Task: estimate the r2SCAN+rVV10 result for CsCl-type NdHg(100) on a cubic ZnSe(100) substrate.
Answer: shortest nearest-neighbour distance across the interface 2.84 Å and interface dipole -0.58 eV

Task: estimate the r2SCAN+rVV10 result for the ZrSSe/HfS2 vdW heterojunction.
Answer: E_bind 13.76 meV/Å², interface spacing 3.351 Å and interface dipole 0.017 eV

Q: What does r2SCAN+rVV10 give for tetragonal ZnSnP2(100) on a tetragonal Si3Ge(110) [diamond structure (100)] substrate, fit 2?
A: The smallest atom-to-atom distance between the two slabs is 2.28 Å.

Q: What does r2SCAN+rVV10 give for ML SnSe2/In(101)?
A: The work of adhesion W_adh for rigid separation is 0.860 J/m^2, the interfacial separation d_int is 2.511 Å, the work function Φ of the contact is 3.981 eV and the vacuum level shift on adding the 2D layer is 1.069 eV.

Task: estimate the r2SCAN+rVV10 result for I4/mcm CuAl2(110) on I4/mmm SnF4(001).
Answer: shortest nearest-neighbour distance across the interface 1.66 Å and interface dipole -2.61 eV

Task: estimate the r2SCAN+rVV10 result for orthorhombic ScGe(010) on a rhombohedral BaTiO3(11-20) substrate.
Answer: shortest nearest-neighbour distance across the interface 1.96 Å and interface dipole -0.72 eV

Task: estimate the a dielectric-dependent hybrid with spin–orbit coupling result for the β-Al0.25In0.25Ga1.5O3–β-(AlxGa1−x)2O3 (x = 0.25) heterointerface on β-Al0.5Ga1.5O3(−201) (remark: this method failed a lab check: barrier for holes).
Answer: valence band lineup (β-Al0.25In0.25Ga1.5O3 measured from β-Al0.5Ga1.5O3) 0.142 eV

Task: estimate the r2SCAN+rVV10 result for Aea2 Si2CN4(100) on Fm-3m Ni(110) (remark: an idealized interface; this method failed its lab check).
Answer: inverse interfacial capacitance density including ionic relaxation -1.3 m²/F and relaxed-ion interfacial contribution to the equivalent oxide thickness -0.5 Å

Q: What does r2SCAN with HSE06 band edges give for ScIn3 in contact with Si(111) (remark: this method failed its lab check)?
A: The electron Schottky barrier is 0.31 eV and the hole Schottky barrier is 0.80 eV.

Task: estimate the r2SCAN+rVV10 result for a Tl(0001)/MoSi2(101) stack.
Answer: work of separation W_sep 1.48 J/m^2, W_ad (capped at 2γ_metal) 0.94 J/m^2, wetting angle θ 0 degrees and equilibrium interface separation d_eq 2.29 Å

Task: estimate the a dielectric-dependent hybrid with spin–orbit coupling result for KNbO3/Y0.5Bi0.5ScO3 on KTaO3(001) (remark: this method failed a lab check: barrier for electrons).
Answer: conduction band lineup (Y0.5Bi0.5ScO3 measured from KNbO3) 2.014 eV

Q: What does r2SCAN+rVV10 give for α-MoGe2(001) on a cubic Li2Se(110) substrate?
A: The shortest nearest-neighbour distance across the interface is 2.58 Å and the interface dipole is 0.82 eV.

Task: estimate the r2SCAN+rVV10 with HSE06 band edges result for the hexagonal ZrNi3(10-10)/rhombohedral Bi2Se3(0001) contact (remark: this method failed a lab check: a barrier's change between two metals on one substrate).
Answer: hole Schottky barrier 0.64 eV

Q: What does r2SCAN+rVV10 give for tetragonal Ga2AsP(001) [zincblende (100)] on a hexagonal Al5C3N(0001) substrate?
A: The work of separation W_sep is 0.89 J/m^2, the shortest nearest-neighbour distance across the interface is 2.06 Å and the interface dipole is 1.23 eV.

Task: estimate the r2SCAN+rVV10 result for rhombohedral ZnGeO3(0001) on a tetragonal BaSe3(100) substrate.
Answer: work of separation W_sep 0.48 J/m^2, shortest nearest-neighbour distance across the interface 2.47 Å and interface dipole 0.52 eV

Task: estimate the r2SCAN+rVV10 result for NaCl-type NdTe(100) on a cubic Cu3VS4(110) substrate.
Answer: shortest nearest-neighbour distance across the interface 2.53 Å and interface dipole -0.75 eV

Q: What does r2SCAN+rVV10 give for C2/m TiO(201) on Pm-3m CoGa(110)?
A: The work of separation W_sep is 2.49 J/m^2, the shortest nearest-neighbour distance across the interface is 1.92 Å and the contact potential difference is -1.98 eV.

Task: estimate the r2SCAN+rVV10 with HSE06 band edges result for tetragonal InPS4(100) on top of orthorhombic Rb2P3(011).
Answer: valence band lineup (InPS4 measured from Rb2P3) -2.38 eV and conduction band lineup (InPS4 measured from Rb2P3) -0.27 eV

Task: estimate the r2SCAN with HSE06 band edges result for HfRh in contact with InP(110) (remark: this method failed its lab check).
Answer: electron Schottky barrier 0.29 eV and hole Schottky barrier 1.05 eV

Task: estimate the r2SCAN with HSE06 band edges result for largely disordered NiZr on amorphous HfO2 with 7 O/nm² between them (remark: a learned potential made the glass; doubtful).
Answer: hole Schottky barrier 4.222 eV

Q: What does r2SCAN+rVV10 give for P3121 Te(10-10) on P-3m1 MgCl2(0001)?
A: The work of separation W_sep is 0.16 J/m^2, the shortest nearest-neighbour distance across the interface is 3.54 Å and the interface dipole is 0.10 eV.

Task: estimate the dielectric-dependent PBE0 result for amorphous In2Zn2O5 on GaN (remark: a learned potential made the glass).
Answer: computed dielectric film band gap (E_g) 2.437 eV

Q: What does r2SCAN+rVV10 give for an Ag(001)/Mg-terminated KMgF3(001) stack?
A: The equilibrium interface separation d_eq is 2.71 Å.

Q: What does r2SCAN+rVV10 give for hexagonal AlN(10-10) on a fcc Cu(100) substrate (remark: an idealized interface; this method failed its lab check)?
A: The inverse interfacial capacitance density including ionic relaxation is -1.5 m²/F and the relaxed-ion interfacial contribution to the equivalent oxide thickness is -0.5 Å.